First-principles data

LiKF2 (Pbca, no. 61) was studied in r²SCAN+rVV10, where its energy of formation equals -3.04 eV per atom.
CaHfS3 (Pnma) was studied in r²SCAN+rVV10, where its density-of-states mass of the electrons equals 0.62 mₑ, its electron mass in the lightest direction equals 0.28 mₑ, its electron mass in the heaviest direction equals 1.25 mₑ, its electrons' distance to the next band at their edge equals 0.33 eV, its density-of-states mass of the holes equals 0.89 mₑ and its hole mass in the lightest direction equals 0.42 mₑ.
GeP4Br4 (F-43m, no. 216) was studied in r²SCAN+rVV10, where its calculated band gap equals 1.29 eV.
Within r2SCAN, Ni2Sr (P6/mmm, no. 191) is found to have a density of 5.73 g/cm³, an energy above competing phases of 111 meV/atom, a cohesive energy of 3.63 eV/atom and a states at Fermi level of 0.71 per eV per atom.
GeI3F (R3m) was studied in r²SCAN+rVV10, where its lowest optical vibration at Γ equals 24 cm⁻¹, its highest vibration at Γ, with the longitudinal shift equals 658 cm⁻¹ and its mean frequency of the polar vibrations equals 98 cm⁻¹.
Within HSE06, InTeBr (Pnnm) is found to have a calculated band gap of 2.41 eV.
V2Tl2Cs2O7 (R-3m, no. 166) was studied in r2SCAN, where its net moment equals 0.00 μB per atom.
Within r²SCAN+rVV10, ZnYRbS3 (Cmcm, no. 63) is found to have a net moment of 0.00 μB per atom.
Within r2SCAN, AuSb9 (R3m, no. 160) is found to have a density of 7.42 g/cm³, a cohesive energy of 2.59 eV/atom and a states at Fermi level of 0.469 per eV per atom.
Pt3Bi4Te2 (P31m) was studied in r²SCAN, from the optical spectrum, where its plasma energy of the free electrons equals 4.88 eV.
Within r²SCAN, of the electrons alone, lithium monophosphide (P3_221, no. 154) is found to have a birefringence of 0.924 and a refractive index of 3.530.
V2ScCs3O8 (P-3m1, no. 164) was studied in r2SCAN, where its static permittivity equals 12.9.
Within PBEsol, HfTi3As2 (I4mm) is found to have a resistivity at 300 K of 20.0 μΩ cm.
Within r²SCAN+D4, CdMoTeO6 (P-421m) is found to have a density of 5.69 g/cm³ and an energy above competing phases of 1 meV/atom. As measured, it has a density of 5.59 g/cm³ (tetragonal, directly measured density).
Within r²SCAN+rVV10, PtCaP (P-6m2, no. 187) is found to have an energy of formation of -1.25 eV per atom.
In3Mg2Li (Pmma, no. 51) (wavelength: 250, thickness: 10) was studied in PBEsol, where its least plasma energy over polarisations equals 6.39 eV, its ratio of the second-greatest to the greatest of the three principal plasma energies equals 0.86, its reflectance at 250 nm equals 83 %, its plasmonic quality −ε1/ε2 at 250 nm equals 3.84, its lightness L* equals 92 and its redness a* equals 0.00.